{"formula": "Fe2InO4", "sg": "P2/c", "case": "(20-1) surface, ending in O over Fe, O, O, In, O, Fe and O", "xc": "r2SCAN meta-GGA", "computed Eg(surface) [eV]": 0.32}
{"formula": "scheelite-type KIO4", "xc": "r²SCAN with HSE06 band edges", "remark": "only lower bounds", "p-type doping limit above the VBM [eV]": 2.36}
{"formula": "CaTe2", "sg": "Pa-3", "case": "interstitial H atom", "xc": "r²SCAN+rVV10 with HSE06 band edges", "remark": "further charges may be stable", "ε(+/−) − Ev [eV]": 1.15, "Ec − ε(+/−) [eV]": 1.44}
{"formula": "Bi3SbTe6", "sg": "R-3m", "xc": "r²SCAN+rVV10", "E_exf [meV/Å^2]": 19.3, "exfoliation energy E_exf [meV atom⁻¹]": 64, "ionization potential (IP) of the isolated layer [eV]": 5.46}
{"formula": "BiFeO4", "sg": "I41md", "case": "(100) surface, ending in O over BiFeO2", "xc": "r2SCAN meta-GGA", "mean of the two principal surface stresses (tension positive) [N/m]": 1.2}
{"formula": "BiB2O4F", "sg": "P32", "case": "N on the O site, 3a (0.15, 0.35, 0.6), allowed μi giving the lowest defect ΔHf", "xc": "r²SCAN with HSE06 band edges", "formation energy at the VBM for charge state +1 [eV]": 2.38, "formation energy at the VBM for charge state 0 [eV]": 2.90, "formation energy at the VBM for charge state -1 [eV]": 4.94}
{"formula": "ZnGeAsP", "sg": "Cc", "case": "(010) facet, outermost layer ZnGeAsP, subsurface ZnGeAsP, from the bulk band edges", "xc": "r2SCAN meta-GGA", "ionisation energy [eV]": 5.2}
{"formula": "MgBeSn2P4", "sg": "I-4", "case": "(112) surface, ending in P (out of 3 P) over P", "xc": "r2SCAN meta-GGA", "work function [eV]": 5.0}